Simulation summary

r2SCAN+rVV10 gives orthorhombic BiSbTe₃ in Pmc2₁ ((001) plane strained biaxially by +0.8%) a calculated Eg of 0.55 eV.